DFT results

We ran LDA on In2ScYN4 [Cm] and found that its hole conductivity effective mass (directional harmonic mean) is 0.541 m_e.